DFT results

DFT-r2SCAN gives Mg2TaN3 (Cmc21) an E_f of -1.3 eV atom⁻¹.

HSE06+D3 predicts that W₂Se₃S (P6̄m2) has an E_f of -0.7 eV atom⁻¹.